Q: What does rev-vdW-DF2 give for AlN (aluminum nitride) [Fm-3m]?
A: The shear modulus (Hill average) is 222.3 GPa, the Young's modulus (Hill average) is 513.4 GPa, the elastic constant C11 is 422.9 GPa, the elastic constant C12 is 160.4 GPa and the elastic constant C44 is 316.4 GPa.
In experiments on AlN (P63mc), the shear modulus is 137 GPa (ceramic, 298 K) and the Young's modulus is 320 GPa (ceramic).

Task: estimate the DFT-PBEsol result for VGeSi [F222] (on the lattice of TiGeSi).
Answer: computed band gap 0.00 eV